| Compound | Space group | System | Method | Remark | Surface energy [J/m²] |
|---|---|---|---|---|---|
| Mg2LaPt intermetallic | Cmcm | (010) surface, 15.5 Å thick layer | r2SCAN+SOC | doubtful: it includes the strain energy of another functional's geometry | 0.91 |
| Cs3FH2 | Immm | (001) surface, 6.5 Å thick layer | SCAN+rVV10 | doubtful: it includes the strain energy of another functional's geometry | 0.29 |